crystal, space group, theory, remark, result, measured
orthorhombic Ra4CaCu2O6(CO3), Amm2, r2SCAN shifted to the HSE06 gap, "Its Cu is formally divalent, but has no moment here. Opposed spins weren't tried, and may lie lower and have a far wider gap, so this state and its values may be false", "n (E ∥ a, λ = 589 nm) 1.95; refractive index for 589 nm light polarised parallel to the b-axis 2.06; n (E ∥ c, λ = 589 nm) 2.09", -
tetragonal KUO2S, P4mm, r2SCAN shifted to the HSE06 gap, -, "refractive index perpendicular to the c axis at 589 nm 2.10; n (E ∥ c, λ = 589 nm) 2.45", -
orthorhombic BaMg2Bi2, Fddd, r2SCAN+rVV10 shifted to the HSE06 gap, -, "n (E ∥ a, λ = 589 nm) 4.26; refractive index for 589 nm light polarised parallel to the b-axis 3.94; n (E ∥ c, λ = 589 nm) 4.56", -
C12H12N10NiO4S2, P-1, r2SCAN+rVV10 shifted to the HSE06 gap, -, refractive index at 589 nm in a direction 37° from the a axis 1.56; index of refraction at 589 nm for light polarized 30° from the c-axis 1.76; refractive index at 589 nm in a direction 54° from the a axis 2.17, -
Mg2PoSe, I-42d, r2SCAN shifted to the HSE06 gap + spin-orbit coupling, -, "refractive index perpendicular to the c axis at 589 nm 2.63; n (E ∥ c, λ = 589 nm) 2.62", -
Rb2TiVS4, Fddd, r2SCAN+rVV10 shifted to the HSE06 gap, -, "n (E ∥ a, λ = 589 nm) 2.82; refractive index for 589 nm light polarised parallel to the b-axis 1.99; n (E ∥ c, λ = 589 nm) 2.02", -
BaTa2N4, Cc, r2SCAN shifted to the HSE06 gap, -, refractive index at 589 nm in a direction 17° from the a axis 2.31; refractive index for 589 nm light polarised parallel to the b-axis 2.40; index of refraction at 589 nm for light polarized 59° from the c-axis 2.43, -
monoclinic HfGe2O6, C2/c, r2SCAN shifted to the HSE06 gap, -, "n (E ∥ c, λ = 589 nm) 1.74; refractive index for 589 nm light polarised parallel to the b-axis 1.76; n(589 nm) for E ⊥ bc 1.80", -
monoclinic SrS2, C2/c, r2SCAN+rVV10 shifted to the HSE06 gap, -, "refractive index n for 589 nm light polarised normal to (001) 2.06; refractive index for 589 nm light polarised parallel to the b-axis 2.25; n (E ∥ a, λ = 589 nm) 2.70", -
La2MgSnO6, P21/c, r2SCAN shifted to the HSE06 gap, -, 589 nm index of refraction with vibration direction nearly normal to (001) 2.01; refractive index for 589 nm light polarised parallel to the b-axis 2.02; refractive index at 589 nm in a direction 7° from the a axis 2.04, -
monoclinic Na4TcN3, Cc, r2SCAN shifted to the HSE06 gap, -, index of refraction at 589 nm for light polarized 5° from the c-axis 2.06; refractive index for 589 nm light polarised parallel to the b-axis 2.25; n(589 nm) nearly ⊥ bc 2.29, -
rhombohedral NiSi64, R-3m, r2SCAN shifted to the HSE06 gap, -, "refractive index perpendicular to the c axis at 589 nm 3.94; n (E ∥ c, λ = 589 nm) 3.88", -
tetragonal Ra4PbO5, I4, r2SCAN shifted to the HSE06 gap, -, "refractive index perpendicular to the c axis at 589 nm 2.21; n (E ∥ c, λ = 589 nm) 2.14", -
NaMgF3, Cmcm, r2SCAN shifted to the HSE06 gap, -, "n (E ∥ a, λ = 589 nm) 1.37; refractive index for 589 nm light polarised parallel to the b-axis 1.37; n (E ∥ c, λ = 589 nm) 1.36", "NaMgF3 (neighborite): refractive index 1.364 (at 589 nm, single value for anisotropic crystal)"
AuPaBr6, P-1, r2SCAN+rVV10 shifted to the HSE06 gap, -, RI at 589 nm (vibration direction 40° from b) 2.14; index of refraction at 589 nm for light polarized 29° from the c-axis 2.14; refractive index at 589 nm in a direction 25° from the a axis 2.32, -
C18H18O4S2, C2, r2SCAN+rVV10 shifted to the HSE06 gap, -, index of refraction at 589 nm for light polarized 15° from the c-axis 1.75; refractive index for 589 nm light polarised parallel to the b-axis 1.83; refractive index at 589 nm in a direction 16° from the a axis 2.09, -